At the r2SCAN+rVV10 with HSE06 band edges level, interstitial H (H$_\text{i}$) in CaZn$_2$Sb$_2$ (P$\bar{3}$m1) (remark: further charges may be stable) shows a transition level above valence band (+1/-1) of 0.03 eV and a transition level below conduction band (+1/-1) of 0.48 eV.
According to DFT-r2SCAN, MgAu$_4$Al(11$\bar{2}$) (C2/m) (MgAu$_4$Al termination above MgAu$_4$Al) has a tensile surface stress averaged over directions of 2.6 N/m.